Computed values

OFR2 run on Li8Sn [I4/mmm] (remark: doubtful: the cell isn't fully relaxed) finished: formation energy = -0.17 eV per atom
TM run on GaInMn2 [No. 123] finished: formation energy = -0.04 eV per atom